DFT results

Formula & Symmetry & Case & Method & Remark & Result \\
\hline
LaYGeSe & R3m & (11-20) surface plane, 4.2-Å-thick slab & DFT (r2SCAN) & - & valence band maximum below the vacuum level 3.60 eV \\
TaNb₆MoC₄ & P3m1 & neutral missing C atom (v_C) (site 2 of 4), supercell of 48 atoms & r2SCAN+SOC & - & N(E) within ~0.4 eV of EF 0.463 states/eV per atom \\
ScAuIn₅ & P4/mmm & Al-for-In substitution (Al_In) (11-fold site), substituted fraction x = 1/20 & hybrid DFT (HSE06) & - & N(E) within ~0.4 eV of EF 0.369 states/eV per atom \\
Cu₈Al & I4/mmm & (100) surface plane, 7.6-Å-thick slab & hybrid DFT (HSE06) & - & E_vac − EF 4.39 eV \\
Ca₃Pd₂Ga₃Ge & P31m & neutral missing Ga atom (v_Ga), relative to the pure elements, supercell of 27 atoms & MACE-MPA-0 (machine-learned potential) & - & E_form 0.99 eV \\
Pb₄SnSSe₄ & I4/m & (100) surface plane, 14.3-Å-thick slab & DFT (r2SCAN) & - & E_surf 0.32 J m-2 \\
CaF₂ & P-62m & neutral H at an interstitial site (Hᵢ), supercell of 27 atoms & SOGGA & - & total magnetic moment per cell 1 Bohr magnetons; largest local spin magnetic moment μ_spin 0.275 Bohr magnetons \\
NaGaAs & C2/m & neutral missing Ga atom (v_Ga), supercell of 36 atoms & DFT (r2SCAN) & doubtful & total magnetic moment per cell 0.500 Bohr magnetons; largest local spin magnetic moment μ_spin 0.101 Bohr magnetons \\
ZrMo₂SiC₄ & P3m1 & - & OFR2 & doubtful: it includes the strain energy of another functional's geometry & ΔHf 0.03 eV atom⁻¹ \\
Sr₃PtAlIn₂Sn₂ & Amm2 & - & DFT (r2SCAN) & - & volume per atom 26.9 A^3/atom \\
CdAt₂ & R-3m & - & DFT (LDA) & - & conduction-band effective mass 0.10 m0 \\
Ca₂PdCuAl₄ & Amm2 & neutral missing Al atom (v_Al) (12-fold site), supercell of 32 atoms & r2SCAN+D3(BJ)-ATM & - & N(E) within ~0.4 eV of EF 0.405 states/eV per atom \\
Ti₆C₃N₂ & C2/m & (110) surface plane, 13.0-Å-thick slab & hybrid DFT (HSE06) & - & computed band gap Eg 0.00 eV \\
TaPd₁₄Cu & P4/mmm & Ni-for-Pd substitution (Ni_Pd) (site 3 of 5), substituted fraction x = 1/28 & r2SCAN+rVV10 & - & N(E) within ~0.4 eV of EF 0.913 states/eV per atom; spin polarization near EF -7.03 %; total magnetic moment per cell 2.1 Bohr magnetons; largest local spin magnetic moment μ_spin 1.211 Bohr magnetons \\
Hf₃Mn₂Pd & P4/mmm & - & SevenNet-l3i5 (machine-learned potential) & - & volume per atom 16.8 A^3/atom \\
RbBeI3 & C2/m & (001) surface, 6.0 Å film & DFT-PBEsol & - & valence band maximum below the vacuum level 5.78 eV \\
Be4Sn4P4Bi3Sb & P1 & - & DFT-PBEsol & - & N(E) within ~0.4 eV of EF 0.079 states/eV per atom; E_mix (ref. BeSnPBi and BeSnPSb, both Cc) 1.088 meV per atom \\
Ga₂AlAs₃ & P3m1 & - & DFT-PBEsol & - & computed largest eigenvalue gap in the neighborhood of the Fermi level 0.708 eV; computed energy of the lowest unoccupied state relative to the highest occupied state 0.708 eV \\
BaCuBiAs & P4/nmm & (100) surface plane, 8.7-Å-thick slab & vdW-DF2 & doubtful: it includes the strain energy of another functional's geometry & E_surf 0.32 J m-2 \\
LaRhGe & C2/m & (001) surface plane, 10.4-Å-thick slab & hybrid DFT (HSE06) & - & E_vac − EF 2.53 eV \\
Pb₂ZrTiO₆ & Cm & neutral missing O atom (v_O) (next to 1 Pb, 1 Ti and 1 Zr), supercell of 40 atoms & DD-RSH-CAM+SOC & - & computed largest eigenvalue gap in the neighborhood of the Fermi level 2.067 eV; computed energy of the lowest unoccupied state relative to the highest occupied state 2.067 eV \\
MgYHgTl & F-43m & - & DFT-PBEsol & - & volume per atom 23.3 A^3/atom \\
Sr₂AgGa & Amm2 & (010) surface plane, 6.8-Å-thick slab & DFT-PBEsol & - & E_surf 0.65 J m-2 \\
Heusler NbRu₂Al & - & Sn-for-Al substitution (Sn_Al), substituted fraction x = 1/8 & mBEEF & - & substitution energy E_sub 1.79 eV \\